Computed values

1. As₄CoNi₃Sc [R3m]: r²SCAN+rVV10 heat of formation -0.51 eV per atom
2. Mg₃NSb [P6₃/mmc]: r2SCAN heat of formation -0.75 eV per atom
3. BaV3NS4 [Pmmn], no spin: r2SCAN heat of formation -1.33 eV per atom
4. AuCuSe₅Ta₂ [C2/m]: r²SCAN+rVV10 heat of formation -0.66 eV per atom
5. O₅WZr [Cc]: r²SCAN+rVV10 heat of formation -2.88 eV per atom
6. B₂GaInO₆ [R3̄]: r2SCAN heat of formation -2.32 eV per atom
7. AlBrF₄ [P2₁/c]: r2SCAN heat of formation -2.68 eV per atom
8. Tl2NiGeO5 [P-1]: r²SCAN+U heat of formation -1.23 eV per atom
9. Ga5RuO4 [P1]: r2SCAN heat of formation -1.45 eV per atom
10. Cu2Al2O5 [C2/m]: r2SCAN heat of formation -2.09 eV per atom
11. wurtzite-derived GeMgN₂: r²SCAN+rVV10 heat of formation -0.79 eV per atom
12. Fe₂Ru₂ScSn₄Zr₃ [Pm]: r2SCAN heat of formation -0.39 eV per atom
13. Cu2Ge2O5 [Cc]: r2SCAN heat of formation -1.25 eV per atom
14. Ga₄Si [P2/c]: r2SCAN heat of formation 0.02 eV per atom
15. Cu₂SiTe₃ [Imm2]: r²SCAN+rVV10 heat of formation -0.09 eV per atom
16. Co2O3 [C2/m]: r²SCAN+U heat of formation -1.11 eV per atom
17. CrMn₂S₆Sb [C2/m]: r²SCAN+rVV10 heat of formation -0.74 eV per atom
18. Co₂Hf₂N₅Nb [P2₁/m]: r2SCAN heat of formation -1.08 eV per atom
19. Pd₃Ru₂Sb₅ [I4/mmm]: r²SCAN+rVV10 heat of formation -0.14 eV per atom
20. Nb3Mo2C [P4/nmm]: r2SCAN heat of formation -0.23 eV per atom
21. Ca3O2 [P-3]: r2SCAN heat of formation -2.53 eV per atom
22. Mg₃MoN₄ [Pmn2₁]: r2SCAN heat of formation -1.00 eV per atom
23. Sr2Nb5O9 [P4/mmm]: r2SCAN heat of formation -2.79 eV per atom
24. Ba3Sb2P4 [Cc]: r2SCAN heat of formation -0.91 eV per atom